Simulation summary

According to LAK on r2SCAN geometries, an O atom (bonded to 2 Ga and 1 Zn; 2.75 Å from the defect) at an O vacancy holding two H (charge 0; as two H on metals; the missing O was bonded to 1 In, 1 Ga and 2 Zn; nearest metals Ga at 1.9 Å, Zn at 2.2 Å, In at 2.4 Å, Zn at 2.5 Å and Ga at 3.5 Å) in InGaZnO4 quenched into the amorphous state at 3 K ps⁻¹ (remark: such values missed their lab check; a learned potential made the glass) has an oxygen-17 quadrupolar coupling C_Q of 4.29 MHz.
At the PBEsol ΔSCF on r2SCAN+rVV10 geometries level, a C atom (in CH3; bonded to 3 H, and to Si of the surface) of reacted GaMe3 (split into C2H6Ga (on O) and CH3 (on Si)) on CH3-functionalized a-SiO2 with 4.1 Si-CH3 sites per nm² (surface concentration Γ = 0.69 nm⁻²) (remark: its lab check passed, but had no case like this; one small patch, and a learned potential made the glass; other products may be lower) shows a C 1s BE (vs. E_vac of the adsorbate-free surface, one-point calibration to experiment) of 289.27 eV.